Calculated properties

Q: What does DFT (r2SCAN) give for a neutral Hg-site vacancy (site 1 of 3) in MgHg₃ZnTe₅ (Cm) (supercell size: 30 atoms, reference: pure elements)?
A: The formation energy E_f is 1.61 eV.

Task: estimate the GAM result for the neutral O self-interstitial in Sc₃Al₃WO₁₂ (R3) (supercell size: 38 atoms, reference: pure elements) (remark: doubtful: it includes the strain energy of another functional's geometry).
Answer: formation energy E_f 2.99 eV

Task: estimate the DFT (r2SCAN) result for the (100) surface of GdCuS2 (P21/c) (12.5 Å film).
Answer: highest spin moment of any atom 6.998 μ_B

Task: estimate the hybrid DFT (HSE06) result for Ca₆Cu₆As₃PSb₂ (P6̄).
Answer: calculated electronic band gap 0.30 eV

Q: What does DFT (PBEsol) give for a neutral Al vacancy (3-fold site) in LuAl3C3 (P63/mmc) (56-atom cell) (remark: doubtful: the moment doesn't fit the electron count, so bands are partly filled on this k-mesh)?
A: The M_tot per cell is 1.863 μ_B and the highest spin moment of any atom is 0.334 μ_B.

Task: estimate the PET-OMat-S (machine-learned potential) result for Ti7FeIn4N4 (P-3m1) (middle pair) (remark: doubtful: the cell, or its vacuum, may be too small for this result).
Answer: defect pairing energy (negative when pairing is favourable) -0.266 eV

Q: What does rVV10 give for a substitutional Pb impurity at the In site (site 2 of 2) in CdIn₂Se₄ (Fmm2) (1 of 8 replaced) (remark: doubtful: it includes the strain energy of another functional's geometry)?
A: The energy of substitution is 1.07 eV.

Task: estimate the DFT (PBEsol) result for Mg₃Cd₂HgTe₆ (Cm).
Answer: atomic volume 33.9 Å³ per atom

Task: estimate the HISS result for InAl₃PAs₃(112̄0) (P3m1) (film thickness 4.0 Å).
Answer: calculated min. direct gap 3.072 eV

Task: estimate the PBEsol+DMFT result for a substitutional Ru impurity at the Fe site (next to 8 Fe) in Fe₂Si (P3̄m1) (1 of 24 replaced).
Answer: largest long-lived d-shell local moment in the paramagnetic state 2.340 μ_B and largest unscreened (instantaneous) d-shell local moment 2.603 μ_B

Task: estimate the DFT (PBEsol) result for a substitutional Ga impurity at the Fe site (site 4 of 4) in Fe₁₃Ge₃ (Pm3̄m) (1 of 26 replaced).
Answer: lattice constant a 5.656 Å, average distance from the dopant site to its 8 nearest neighbors 2.519 Å and volumetric strain based on volume per atom 1.563 %

Q: What does MACE-MPA-0 (machine-learned potential) give for Hf₃Zr₂Mn (Cmmm)?
A: The atomic volume is 20.4 Å³ per atom.

Task: estimate the HSEsol result for Co₃PtNi₃(0001) (P6₃/m) (film thickness 6.1 Å).
Answer: electron work function 4.56 eV

Task: estimate the BEEF-vdW result for a substitutional Y impurity at the Ba site in BaSrSi (Pnma) (1 of 8 replaced).
Answer: M_tot per cell 0.920 μ_B and highest spin moment of any atom 0.195 μ_B

Q: What does WC give for a neutral Hf antisite on the Ni site (3-fold site) in HfTi₂Ni₂Si₃ (Pm) (supercell size: 32 atoms, reference: pure elements) (remark: doubtful: it includes the strain energy of another functional's geometry)?
A: The formation energy E_f is 0.87 eV.

Task: estimate the DFT (PBEsol) result for a substitutional Fe impurity at the Co site (site 2 of 3) in La₂Co₅B₄ (Fmmm) (1 of 15 replaced).
Answer: energy of substitution 0.09 eV